Simulation summary

## YBiS (P4/nmm)
r2SCAN+rVV10 results
Drude plasma energy ħΩ_p: 5.82 eV
root-mean-square Fermi velocity: 12.9 ×10⁵ m/s
electrical resistivity times electron MFP: 20.0 ×10⁻¹⁶ Ω m²
ħω_p,min: 1.48 eV
largest principal value of ω_p: 7.05 eV
product of resistivity and electron mean free path along the most favourable axis: 13.9 ×10⁻¹⁶ Ω m²

## CsNaSr2Cl6 (R3)
r2SCAN+rVV10 results
in-plane (ab) electron effective mass: 0.46 m0
electron effective mass m_e* along the c direction: 0.44 m0